compound; system; theory; remark; electron affinity (EA) [eV]
BiSbTe3; sheet, +4% uniaxial strain along a shortest lattice vector; MS2; -; 4.6
BiInSnTe₄; 2D form; r2SCAN+D3(BJ); doubtful; 4.9